DFT-r2SCAN gives rhombohedral Cu4S5Sn2 [R-3m, #166] an interband ε2 (0.5 eV) of 32, an interband ε2 (0.75 eV) of 18, an interband ε2 (1 eV) of 7.9, an interband ε2 (1.25 eV) of 9.5, an interband ε2 (1.5 eV) of 5.4 and an interband ε2 (2 eV) of 6.6. DFT-r2SCAN gives tetragonal CuIn8Mg2 [P4/mmm, #123] an interband ε2 (3 eV) of 4.9 and an interband ε2 (5 eV) of 1.6. DFT-r2SCAN gives tetragonal AgCu2GeSe4 [I-42m, #121] an interband ε2 (0.5 eV) of 20, an interband ε2 (0.75 eV) of 9.2, an interband ε2 (1 eV) of 5.1, an interband ε2 (1.25 eV) of 2.7, an interband ε2 (1.5 eV) of 1.2 and an interband ε2 (2 eV) of 4.8. DFT-r2SCAN gives orthorhombic Cu6HfY [Pmm2, #25] an interband ε2 (3 eV) of 11 and an interband ε2 (5 eV) of 8.6. DFT-r2SCAN predicts that ScMn2Ge2 [I4/mmm] has an interband ε2 (0.5 eV) of 44, an interband ε2 (0.75 eV) of 30, an interband ε2 (1 eV) of 25, an interband ε2 (1.25 eV) of 24, an interband ε2 (1.5 eV) of 23 and an interband ε2 (2 eV) of 17. DFT-r2SCAN gives trigonal Ga2HfPd3 [P-3m1, #164] an interband ε2 (0.5 eV) of 63, an interband ε2 (0.75 eV) of 32, an interband ε2 (1 eV) of 27, an interband ε2 (1.25 eV) of 22, an interband ε2 (1.5 eV) of 20 and an interband ε2 (2 eV) of 13. r2SCAN+rVV10 gives CuAuSe2 [C2/m] an interband ε2 (0.5 eV) of 0.07, an interband ε2 (0.75 eV) of 5.9, an interband ε2 (1 eV) of 29, an interband ε2 (1.25 eV) of 29, an interband ε2 (1.5 eV) of 18 and an interband ε2 (2 eV) of 17. DFT-r2SCAN gives trigonal Ge2LaMgPd2 [P-3m1, #164] an interband ε2 (0.5 eV) of 54, an interband ε2 (0.75 eV) of 33, an interband ε2 (1 eV) of 17, an interband ε2 (1.25 eV) of 15, an interband ε2 (1.5 eV) of 14 and an interband ε2 (2 eV) of 6.6. DFT-r2SCAN gives tetragonal AsNdORu [P4/nmm, #129] an interband ε2 (3 eV) of 10 and an interband ε2 (5 eV) of 5.6. DFT-r2SCAN predicts that hexagonal Cu2Sr [P6/mmm, #191] has an interband ε2 (3 eV) of 7.7 and an interband ε2 (5 eV) of 2.9. DFT-r2SCAN gives Ag3Zn [P63/mmc] an interband ε2 (0.5 eV) of 36, an interband ε2 (0.75 eV) of 24, an interband ε2 (1 eV) of 39, an interband ε2 (1.25 eV) of 16, an interband ε2 (1.5 eV) of 8.0 and an interband ε2 (2 eV) of 3.5. r2SCAN+rVV10 gives Cu3InTe4 [P-4m2] an interband ε2 (0.5 eV) of 46, an interband ε2 (0.75 eV) of 20, an interband ε2 (1 eV) of 12, an interband ε2 (1.25 eV) of 6.7, an interband ε2 (1.5 eV) of 3.9 and an interband ε2 (2 eV) of 3.8. DFT-r2SCAN predicts that tetragonal Ta4Zr3 [I4/mmm, #139] has an interband ε2 (0.5 eV) of 118, an interband ε2 (0.75 eV) of 66, an interband ε2 (1 eV) of 40, an interband ε2 (1.25 eV) of 27, an interband ε2 (1.5 eV) of 27 and an interband ε2 (2 eV) of 14. DFT-r2SCAN predicts that CaPdIn5 [P4/mmm] has an interband ε2 (3 eV) of 10 and an interband ε2 (5 eV) of 4.6. DFT-r2SCAN predicts that orthorhombic In2Mg8Pt [Immm, #71] has an interband ε2 (0.5 eV) of 70, an interband ε2 (0.75 eV) of 29, an interband ε2 (1 eV) of 20, an interband ε2 (1.25 eV) of 26, an interband ε2 (1.5 eV) of 46 and an interband ε2 (2 eV) of 34. DFT-r2SCAN predicts that orthorhombic B4Ir2Rh3Sr2 [Fmmm, #69] has an interband ε2 (3 eV) of 10 and an interband ε2 (5 eV) of 7.4. DFT-r2SCAN gives orthorhombic CrHfMn [Imma, #74] an interband ε2 (3 eV) of 16 and an interband ε2 (5 eV) of 8.8. DFT-r2SCAN gives cubic LiNi2Sn [Fm-3m, #225] an interband ε2 (3 eV) of 9.2 and an interband ε2 (5 eV) of 5.4. DFT-r2SCAN gives monoclinic Ga2NiSr2 [C2/m, #12] an interband ε2 (0.5 eV) of 69, an interband ε2 (0.75 eV) of 40, an interband ε2 (1 eV) of 27, an interband ε2 (1.25 eV) of 20, an interband ε2 (1.5 eV) of 17 and an interband ε2 (2 eV) of 13. DFT-r2SCAN predicts that hexagonal Cu9Mg2Pr [P63/mmc, #194] has an interband ε2 (0.5 eV) of 176, an interband ε2 (0.75 eV) of 87, an interband ε2 (1 eV) of 48, an interband ε2 (1.25 eV) of 29, an interband ε2 (1.5 eV) of 17 and an interband ε2 (2 eV) of 8.8. DFT-r2SCAN gives cubic Fe6MnV [Pm-3, #200] an interband ε2 (0.5 eV) of 44, an interband ε2 (0.75 eV) of 36, an interband ε2 (1 eV) of 37, an interband ε2 (1.25 eV) of 37, an interband ε2 (1.5 eV) of 43 and an interband ε2 (2 eV) of 30. DFT-r2SCAN predicts that Au3In2Ga [C2/c] has an interband ε2 (3 eV) of 5.7 and an interband ε2 (5 eV) of 3.5. r2SCAN+rVV10 gives TaS2 [R-3m] an interband ε2 (3 eV) of 3.0 and an interband ε2 (5 eV) of 5.3. DFT-r2SCAN gives Ni3Sn2As2 [R-3m] an interband ε2 (3 eV) of 17 and an interband ε2 (5 eV) of 9.9. r2SCAN+rVV10 gives orthorhombic PtTaTe5 [Cmcm, #63] an interband ε2 (0.5 eV) of 29, an interband ε2 (0.75 eV) of 24, an interband ε2 (1 eV) of 21, an interband ε2 (1.25 eV) of 22, an interband ε2 (1.5 eV) of 15 and an interband ε2 (2 eV) of 12. DFT-r2SCAN predicts that tetragonal Ag3Al4La2Sn [P-4m2, #115] has an interband ε2 (3 eV) of 13 and an interband ε2 (5 eV) of 7.1. DFT-r2SCAN gives tetragonal AuGa2PdSr [I-4m2, #119] an interband ε2 (3 eV) of 5.0 and an interband ε2 (5 eV) of 5.4. DFT-r2SCAN gives Fe2TiGa [Fm-3m] an interband ε2 (3 eV) of 19 and an interband ε2 (5 eV) of 9.7. DFT-r2SCAN gives L21 Au2InTh an interband ε2 (3 eV) of 11 and an interband ε2 (5 eV) of 9.4. DFT-r2SCAN gives tetragonal Hg2In2Sr [I4/mmm, #139] an interband ε2 (0.5 eV) of 29, an interband ε2 (0.75 eV) of 19, an interband ε2 (1 eV) of 18, an interband ε2 (1.25 eV) of 23, an interband ε2 (1.5 eV) of 30 and an interband ε2 (2 eV) of 19. DFT-r2SCAN gives orthorhombic IrSbSc [Pnma, #62] an interband ε2 (0.5 eV) of 36, an interband ε2 (0.75 eV) of 23, an interband ε2 (1 eV) of 22, an interband ε2 (1.25 eV) of 25, an interband ε2 (1.5 eV) of 19 and an interband ε2 (2 eV) of 11. DFT-r2SCAN predicts that orthorhombic Ag3BaSn [Imma, #74] has an interband ε2 (3 eV) of 6.9 and an interband ε2 (5 eV) of 4.5.